Calculated properties

Crystal; System; Method; Remark; Gallium 2p core-level binding energy minus its mean value in the film without defects [eV]
low-density amorphous InGaZnO4 (5.53 g/cm³); "Ga atom (neighbours O at 1.81, 1.85, 1.85 and 1.86 Å; nearest metal Zn at 2.69 Å; 2.07 Å from the defect) at an O vacancy (charge +2; the missing O was bonded to 3 Ga and 1 Zn; nearest metals Ga at 2.1 Å, Zn at 2.3 Å, Ga at 2.4 Å, Ga at 2.4 Å and Ga at 3.1 Å)"; HSE06 ΔSCF on r2SCAN geometries; "not checked against measurements; a learned potential made the glass; without the cell's charged background, about 0.2 eV higher per unit of positive charge"; 0.60